Computed values

crystal  space group  system  method  remark  result
AuGaS2  Cc  (010) surface, 8.4 Å film  GW (G0W0 from r2SCAN)  -  theoretical Eg (direct) 3.378 eV
CrFeCo2  I-4m2  -  MEAM (force field)  without LO-TO splitting  ω_max(Γ) 262 cm-1
K2MgC2O6  R-3m  Ag at the Mg position (Ag_{Mg}), 1 out of 4  rev-vdW-DF2  doubtful: the moment doesn't fit the electron count, so bands are partly filled on this k-mesh  theoretical width of the largest electronic gap close to EF 3.976 eV; theoretical occupied-unoccupied gap 0.000 eV
InGa2Al2P5  I-4m2  -  GFN1-xTB (tight binding)  -  elastic stiffness c44 46.06 GPa; Hill-averaged Poisson ratio 0.286; HV (empirical estimate) 5.381 GPa